Calculated properties

InGaZnO$_{4}$ in the amorphous state, Zn atom (bonded to 5 O; to 4 O without the defect; 2.40 Å from the defect) at interstitial H (charge -1; as a hydroxyl; nearest metals Zn at 2.4 Å, Zn at 2.5 Å, In at 2.6 Å, Zn at 3.0 Å and Ga at 3.4 Å) by LAK on r2SCAN geometries (remark: such values missed their lab check; a learned potential made the glass; metals trap two of the electrons, and in HSE06 such forms are almost never as stable as charge +1) → ⁶⁷Zn quadrupolar coupling constant C_Q 23.9 MHz